Computed values

Calculations on the uncharged aqueous species [Sn(C2H4NO2)2] (distorted pyramidal, with the ion at the apex, singlet, ligand bound by 2 amine N and 2 carboxyl O; ligand, in any protonation state: glycinate) with B3LYP-D4/C-PCM with no outer waters yield a Sn–O(carboxyl) bond length of 2.215 Å and a Sn–N coordination bond length for the ligand's amine group of 2.448 Å.